DFT results

optPBE-vdW gives GeO (space group Imm2) (at 1 GPa) a V/N of 19.0 Å³ per atom. mBEEF predicts that Rb$_{2}$CdO$_{2}$ (space group I4/mmm) has an average electron effective mass of 0.71 m_0. SevenNet-0 (machine-learned potential) predicts that Cs$_{2}$Li$_{2}$SeTe (space group P4mm) has a bulk modulus B of 17 GPa. MACE-MPA-0 (machine-learned potential) predicts that CaAuSi (space group P4/nmm) has a lowest Γ-point phonon frequency excluding acoustic modes (imaginary reported as negative) of 48.21 cm-1.